Calculated properties

NaZnSb (Pnma, no. 62) was studied in r2SCAN, where its energy of formation equals -0.42 eV/atom.